amorphous In-Ga-Zn oxide (In:Ga:Zn = 2:2:1), Zn atom (with a share of the trapped electrons; neighbours O at 1.92, 1.96 and 2.33 Å; nearest metal In at 2.61 Å; 2.41 Å from the defect) at interstitial H (charge -1; as a hydroxyl; nearest metals Zn at 2.4 Å, In at 2.7 Å, In at 2.8 Å, Ga at 2.9 Å and In at 3.1 Å) / r2SCAN meta-GGA (remark: not checked against measurements; a learned potential made the glass; metals trap two of the electrons, and in HSE06 such forms are almost never as stable as charge +1; without the cell's charged background, about 0.2 eV higher per unit of positive charge; with the core hole its sign may differ) / Zn 1s binding energy shift without final-state effects, relative to the Zn average in the defect-free film: 0.42 eV / initial-state ΔBE(Zn 1s) vs. the same atom without the defect: 0.67 eV
gallium zinc oxide (amorphous, 1 Ga per 5 Zn), Zn atom (neighbours O at 1.83, 1.92 and 2.06 Å; nearest metal Zn at 2.81 Å), quenched structure 1, no defects / r2SCAN meta-GGA (remark: not checked against measurements; a learned potential made the glass) / Zn 1s binding energy shift without final-state effects, relative to the Zn average in the defect-free film: 1.02 eV
amorphous multicomponent oxide with In, Ga and Zn cations in a mole ratio of 5:1:6, Zn atom (bonded to 4 O; 3.92 Å from the defect) at an O vacancy (charge +2; the missing O was bonded to 4 In; nearest metals In at 1.8 Å, In at 2.2 Å, In at 2.2 Å, In at 2.8 Å and In at 3.6 Å) / r2SCAN meta-GGA (remark: not checked against measurements; a learned potential made the glass; includes a lasting rearrangement of the glass; without the cell's charged background, about 0.2 eV higher per unit of positive charge; with the core hole its sign may differ) / Zn 1s binding energy shift without final-state effects, relative to the Zn average in the defect-free film: 0.35 eV / initial-state ΔBE(Zn 1s) vs. the same atom without the defect: 0.27 eV
amorphous multicomponent oxide with In, Ga and Zn cations in a mole ratio of 4:2:3, Zn atom (bonded to 5 O; to 4 O without the defect; 3.58 Å from the defect) at an O vacancy holding one H (charge +1; as H on metal; the missing O was bonded to 2 In and 1 Ga; nearest metals Ga at 1.6 Å, In at 2.1 Å, In at 2.9 Å, In at 3.1 Å and Ga at 3.2 Å) / r2SCAN meta-GGA (remark: not checked against measurements; a learned potential made the glass; without the cell's charged background, about 0.2 eV higher per unit of positive charge; with the core hole its sign may differ) / Zn 1s binding energy shift without final-state effects, relative to the Zn average in the defect-free film: -0.42 eV / initial-state ΔBE(Zn 1s) vs. the same atom without the defect: -0.25 eV
amorphous InGaZnO<sub>4</sub>, Zn atom (with a share of the trapped electrons; neighbours O at 1.96, 2.02 and 2.05 Å; nearest metal Ga at 2.34 Å; 2.4 Å from the defect) at interstitial H (charge -1; as a hydroxyl; nearest metals Zn at 2.4 Å, Zn at 2.5 Å, Zn at 2.6 Å, In at 2.6 Å and Ga at 2.8 Å) / r2SCAN meta-GGA (remark: not checked against measurements; a learned potential made the glass; it may ionize in a larger cell; metals trap two of the electrons, and in HSE06 such forms are almost never as stable as charge +1; without the cell's charged background, about 0.2 eV higher per unit of positive charge; with the core hole its sign may differ) / Zn 1s binding energy shift without final-state effects, relative to the Zn average in the defect-free film: 0.42 eV / initial-state ΔBE(Zn 1s) vs. the same atom without the defect: -0.38 eV
amorphous multicomponent oxide with In, Ga and Zn cations in a mole ratio of 3:1:2, Zn atom (bonded to 4 O; 2.28 Å from the defect) at an O vacancy (charge 0; the missing O was bonded to 2 In and 2 Zn; nearest metals Zn at 1.7 Å, In at 2.0 Å, Zn at 2.3 Å, In at 2.5 Å and In at 3.2 Å) / r2SCAN meta-GGA (remark: not checked against measurements; a learned potential made the glass; it may ionize in a larger cell; with the core hole its sign may differ) / Zn 1s binding energy shift without final-state effects, relative to the Zn average in the defect-free film: 0.62 eV / initial-state ΔBE(Zn 1s) vs. the same atom without the defect: 0.47 eV
amorphous multicomponent oxide with In, Ga and Zn cations in a mole ratio of 1:1:4, Zn atom (bonded to 3 O; to 4 O without the defect; 2.32 Å from the defect) at an O vacancy holding two H (charge +2; as one H on metal and a hydroxyl; the missing O was bonded to 4 Zn; nearest metals Zn at 2.0 Å, Zn at 2.3 Å, Zn at 2.3 Å, Zn at 2.3 Å and Zn at 3.5 Å) / r2SCAN meta-GGA (remark: not checked against measurements; a learned potential made the glass; without the cell's charged background, about 0.2 eV higher per unit of positive charge; with the core hole its sign may differ) / Zn 1s binding energy shift without final-state effects, relative to the Zn average in the defect-free film: 0.67 eV / initial-state ΔBE(Zn 1s) vs. the same atom without the defect: 0.95 eV
amorphous multicomponent oxide with In, Ga and Zn cations in a mole ratio of 5:1:3, Zn atom (bonded to 4 O; 3.85 Å from the defect) at an O vacancy holding two H (charge +2; as one H on metal and a hydroxyl; the missing O was bonded to 3 In and 1 Ga; nearest metals Ga at 1.8 Å, In at 2.3 Å, In at 2.3 Å, In at 2.3 Å and In at 3.5 Å) / r2SCAN meta-GGA (remark: not checked against measurements; a learned potential made the glass; without the cell's charged background, about 0.2 eV higher per unit of positive charge; with the core hole its sign may differ) / Zn 1s binding energy shift without final-state effects, relative to the Zn average in the defect-free film: 0.33 eV / initial-state ΔBE(Zn 1s) vs. the same atom without the defect: 0.10 eV
amorphous In-Ga-Zn oxide (In:Ga:Zn = 1:1:2), Zn atom (bonded to 4 O; 4.00 Å from the defect) at an O vacancy (charge 0; the missing O was bonded to 1 Ga and 3 Zn; nearest metals Ga at 1.4 Å, Zn at 1.7 Å, Zn at 2.0 Å, Zn at 2.2 Å and In at 2.9 Å) / r2SCAN meta-GGA (remark: not checked against measurements; a learned potential made the glass; with the core hole its sign may differ) / Zn 1s binding energy shift without final-state effects, relative to the Zn average in the defect-free film: -0.02 eV / initial-state ΔBE(Zn 1s) vs. the same atom without the defect: 0.04 eV
indium zinc oxide (amorphous, 1 In per 3 Zn), Zn atom (bonded to 4 O; 2.49 Å from the defect) at an O vacancy holding one H (charge +1; as H on metal; the missing O was bonded to 1 In and 3 Zn; nearest metals Zn at 1.7 Å, In at 2.1 Å, Zn at 2.2 Å, Zn at 2.5 Å and Zn at 3.1 Å) / r2SCAN meta-GGA (remark: not checked against measurements; a learned potential made the glass; without the cell's charged background, about 0.2 eV higher per unit of positive charge; with the core hole its sign may differ) / Zn 1s binding energy shift without final-state effects, relative to the Zn average in the defect-free film: -0.12 eV / initial-state ΔBE(Zn 1s) vs. the same atom without the defect: 0.20 eV
gallium zinc oxide (amorphous, 1 Ga per 2 Zn), Zn atom (neighbours O at 1.95, 2.02, 2.05 and 2.05 Å; nearest metal Zn at 2.77 Å), quenched structure 1, no defects / r2SCAN meta-GGA (remark: not checked against measurements; a learned potential made the glass) / Zn 1s binding energy shift without final-state effects, relative to the Zn average in the defect-free film: 0.14 eV
amorphous multicomponent oxide with In, Ga and Zn cations in a mole ratio of 4:1:1, Zn atom (bonded to 5 O; 3.89 Å from the defect) at interstitial H (charge -1; as H on metal; nearest metals Zn at 1.7 Å, Ga at 1.7 Å, Zn at 2.3 Å, Zn at 2.7 Å and Ga at 3.1 Å) / r2SCAN meta-GGA (remark: not checked against measurements; a learned potential made the glass; usually not the lowest form at this charge; without the cell's charged background, about 0.2 eV higher per unit of positive charge; with the core hole its sign may differ) / Zn 1s binding energy shift without final-state effects, relative to the Zn average in the defect-free film: 0.27 eV / initial-state ΔBE(Zn 1s) vs. the same atom without the defect: -0.03 eV
amorphous multicomponent oxide with In, Ga and Zn cations in a mole ratio of 2:1:1, Zn atom (bonded to 4 O; 3.96 Å from the defect) at an O vacancy (charge 0; the missing O was bonded to 1 In, 1 Ga and 1 Zn; nearest metals Zn at 1.5 Å, Ga at 1.7 Å, In at 2.1 Å, Ga at 2.9 Å and Zn at 3.5 Å) / r2SCAN meta-GGA (remark: not checked against measurements; a learned potential made the glass; with the core hole its sign may differ) / Zn 1s binding energy shift without final-state effects, relative to the Zn average in the defect-free film: 0.09 eV / initial-state ΔBE(Zn 1s) vs. the same atom without the defect: -0.01 eV
indium zinc oxide (amorphous, 2 In per 1 Zn), Zn atom (bonded to 4 O; to 5 O without the defect; 3.92 Å from the defect) at interstitial H (charge -1; as a hydroxyl; nearest metals In at 2.5 Å, In at 2.8 Å, In at 2.8 Å, In at 3.1 Å and In at 3.4 Å) / r2SCAN meta-GGA (remark: not checked against measurements; a learned potential made the glass; metals trap two of the electrons, and in HSE06 such forms are almost never as stable as charge +1; includes a lasting rearrangement of the glass; without the cell's charged background, about 0.2 eV higher per unit of positive charge; with the core hole its sign may differ) / Zn 1s binding energy shift without final-state effects, relative to the Zn average in the defect-free film: 0.28 eV / initial-state ΔBE(Zn 1s) vs. the same atom without the defect: 0.78 eV
gallium zinc oxide (amorphous, 2 Ga per 1 Zn), Zn atom (bonded to 3 O; 3.64 Å from the defect) at interstitial H (charge -1; as H on metal; nearest metals Ga at 1.7 Å, Ga at 1.8 Å, Ga at 3.2 Å, Ga at 3.3 Å and Ga at 3.6 Å) / r2SCAN meta-GGA (remark: not checked against measurements; a learned potential made the glass; usually not the lowest form at this charge; includes a lasting rearrangement of the glass; without the cell's charged background, about 0.2 eV higher per unit of positive charge; with the core hole its sign may differ) / Zn 1s binding energy shift without final-state effects, relative to the Zn average in the defect-free film: 0.13 eV / initial-state ΔBE(Zn 1s) vs. the same atom without the defect: -0.43 eV
amorphous In-Ga-Zn oxide (In:Ga:Zn = 1:3:2), Zn atom (bonded to 4 O; 3.52 Å from the defect) at interstitial H (charge -1; as H on metal; nearest metals Zn at 1.9 Å, In at 1.9 Å, Ga at 2.6 Å, In at 2.8 Å and Zn at 2.8 Å) / r2SCAN meta-GGA (remark: not checked against measurements; a learned potential made the glass; usually not the lowest form at this charge; includes a lasting rearrangement of the glass; without the cell's charged background, about 0.2 eV higher per unit of positive charge; with the core hole its sign may differ) / Zn 1s binding energy shift without final-state effects, relative to the Zn average in the defect-free film: 0.01 eV / initial-state ΔBE(Zn 1s) vs. the same atom without the defect: 0.11 eV
amorphous multicomponent oxide with In, Ga and Zn cations in a mole ratio of 2:1:2, Zn atom (bonded to 4 O; 3.30 Å from the defect) at an O vacancy (charge 0; the missing O was bonded to 1 In and 2 Ga; nearest metals Ga at 1.6 Å, Ga at 1.6 Å, In at 2.7 Å, Ga at 3.2 Å and Zn at 3.3 Å) / r2SCAN meta-GGA (remark: not checked against measurements; a learned potential made the glass; with the core hole its sign may differ) / Zn 1s binding energy shift without final-state effects, relative to the Zn average in the defect-free film: 0.62 eV / initial-state ΔBE(Zn 1s) vs. the same atom without the defect: 0.04 eV
amorphous multicomponent oxide with In, Ga and Zn cations in a mole ratio of 2:3:1, Zn atom (bonded to 4 O; 3.46 Å from the defect) at an O vacancy holding two H (charge +2; as one H on metal and a hydroxyl; the missing O was bonded to 1 In and 2 Ga; nearest metals Ga at 2.0 Å, In at 2.0 Å, Ga at 2.5 Å, Zn at 3.5 Å and Ga at 3.5 Å) / r2SCAN meta-GGA (remark: not checked against measurements; a learned potential made the glass; without the cell's charged background, about 0.2 eV higher per unit of positive charge; with the core hole its sign may differ) / Zn 1s binding energy shift without final-state effects, relative to the Zn average in the defect-free film: -0.24 eV / initial-state ΔBE(Zn 1s) vs. the same atom without the defect: 0.07 eV
amorphous In-Zn oxide (In:Zn = 1:5), Zn atom (neighbours O at 1.96, 2.00 and 2.01 Å; H at 1.70 Å; nearest metal Zn at 2.87 Å; 1.7 Å from the defect) at an O vacancy holding one H (charge +1; as H on metal; the missing O was bonded to 1 In and 4 Zn; nearest metals Zn at 1.8 Å, Zn at 2.2 Å, In at 2.2 Å, Zn at 2.6 Å and Zn at 2.7 Å) / r2SCAN meta-GGA (remark: not checked against measurements; a learned potential made the glass; without the cell's charged background, about 0.2 eV higher per unit of positive charge; with the core hole its sign may differ) / Zn 1s binding energy shift without final-state effects, relative to the Zn average in the defect-free film: 0.62 eV / initial-state ΔBE(Zn 1s) vs. the same atom without the defect: -0.41 eV
amorphous multicomponent oxide with In, Ga and Zn cations in a mole ratio of 2:1:3, Zn atom (bonded to 4 O; 3.29 Å from the defect) at interstitial H (charge -1; as H on metal; nearest metals In at 1.8 Å, In at 2.5 Å, In at 2.9 Å, In at 3.2 Å and Zn at 3.3 Å) / r2SCAN meta-GGA (remark: not checked against measurements; a learned potential made the glass; usually not the lowest form at this charge; without the cell's charged background, about 0.2 eV higher per unit of positive charge; with the core hole its sign may differ) / Zn 1s binding energy shift without final-state effects, relative to the Zn average in the defect-free film: -0.20 eV / initial-state ΔBE(Zn 1s) vs. the same atom without the defect: 0.05 eV
amorphous In-Ga-Zn oxide (In:Ga:Zn = 1:3:6), Zn atom (neighbours O at 1.85, 1.89 and 1.95 Å; nearest metal Zn at 2.57 Å; 2.62 Å from the defect) at an O vacancy (charge +2; the missing O was bonded to 1 Ga and 3 Zn; nearest metals Zn at 2.1 Å, Ga at 2.3 Å, Zn at 2.5 Å, Zn at 2.6 Å and Zn at 3.1 Å) / r2SCAN meta-GGA (remark: not checked against measurements; a learned potential made the glass; includes a lasting rearrangement of the glass; without the cell's charged background, about 0.2 eV higher per unit of positive charge; with the core hole its sign may differ) / Zn 1s binding energy shift without final-state effects, relative to the Zn average in the defect-free film: 0.65 eV / initial-state ΔBE(Zn 1s) vs. the same atom without the defect: 0.57 eV
gallium zinc oxide (amorphous, 1 Ga per 1 Zn), Zn atom (bonded to 4 O; 2.81 Å from the defect) at an O vacancy holding two H (charge +2; as one H on metal and a hydroxyl; the missing O was bonded to 2 Ga and 1 Zn; nearest metals Ga at 1.7 Å, Ga at 2.1 Å, Zn at 2.2 Å, Zn at 3.3 Å and Zn at 3.5 Å) / r2SCAN meta-GGA (remark: not checked against measurements; a learned potential made the glass; without the cell's charged background, about 0.2 eV higher per unit of positive charge; with the core hole its sign may differ) / Zn 1s binding energy shift without final-state effects, relative to the Zn average in the defect-free film: 0.52 eV / initial-state ΔBE(Zn 1s) vs. the same atom without the defect: -0.03 eV
indium zinc oxide (amorphous, 1 In per 1 Zn), Zn atom (bonded to 4 O; 3.80 Å from the defect) at interstitial H (charge -1; as H on metal; nearest metals In at 1.7 Å, In at 1.9 Å, In at 2.7 Å, In at 2.8 Å and In at 3.4 Å) / r2SCAN meta-GGA (remark: not checked against measurements; a learned potential made the glass; usually not the lowest form at this charge; without the cell's charged background, about 0.2 eV higher per unit of positive charge; with the core hole its sign may differ) / Zn 1s binding energy shift without final-state effects, relative to the Zn average in the defect-free film: 0.33 eV / initial-state ΔBE(Zn 1s) vs. the same atom without the defect: -0.01 eV
amorphous In-Ga-Zn oxide (In:Ga:Zn = 1:2:1), Zn atom (bonded to 4 O; to 5 O without the defect; 2.24 Å from the defect) at an O vacancy (charge +2; the missing O was bonded to 2 Ga and 1 Zn; nearest metals Zn at 2.2 Å, Ga at 2.3 Å, Ga at 2.3 Å, Ga at 3.0 Å and Ga at 3.2 Å) / r2SCAN meta-GGA (remark: not checked against measurements; a learned potential made the glass; without the cell's charged background, about 0.2 eV higher per unit of positive charge; with the core hole its sign may differ) / Zn 1s binding energy shift without final-state effects, relative to the Zn average in the defect-free film: 0.54 eV / initial-state ΔBE(Zn 1s) vs. the same atom without the defect: 0.67 eV